Task: estimate the r²SCAN+rVV10 result for HfZrCu₂Ga₂ (P6̄m2) (ordered, space group P6̄m2, 75% unlike pairs).
Answer: E_form -0.5 eV/atom

Q: What does PET-OMAD-S (machine-learned potential) give for Na₂BeGeSb₂ (P3m1)?
A: The lowest Γ-point phonon frequency excluding acoustic modes (imaginary reported as negative) is 34.40 cm⁻¹.

Q: What does SevenNet-0 (machine-learned potential) give for barium metagermanate (BaGeO₃) (R3̄m) (keeping the BaSiO₃ lattice)?
A: The C44 is 65.51 GPa, the νH is 0.314, the longitudinal sound velocity vl (polycrystalline) is 6.314 km/s, the polycrystalline transverse sound velocity is 3.287 km/s and the Debye temperature from elastic constants is 474.9 K.

Q: What does DFT (r2SCAN) give for Hf₃Ge₂ (P4/mbm) (under biaxial strain of -3.6% in the (001) plane)?
A: The mean density of states in a window of roughly ±0.2 eV centred on EF is 0.606 states/eV per atom, the strain energy is 47.23 meV atom⁻¹ and the mean biaxial stress (tension positive) is -11.79 GPa.